PBE+D3 run on B6P in R-3m, Si replacing B (next to 5 B and 1 P), 1 in 24 (remark: doubtful: it includes the strain energy of another functional's geometry) finished: ΔE_sub = 3.70 eV
DFT-PBE run on Se in Pbam (remark: doubtful) finished: average DOS within approximately ±0.4 eV of the Fermi level = 0.426 states/eV per atom